Calculated properties

Compound & Symmetry & Method & T$_{c}$ using a Morel–Anderson pseudopotential μ* of 0.10 [K] & T$_{c}$ using a Morel–Anderson pseudopotential μ* of 0.16 [K] \\
\hline
PtGa & P213 & PBEsol + spin-orbit coupling & 0.00 & 0.00 \\
hexagonal Sc$_{3}$RuPt$_{2}$Ga$_{3}$ & P$\bar{6}$2m & DFT (r2SCAN) & 1.7 & 0.47 \\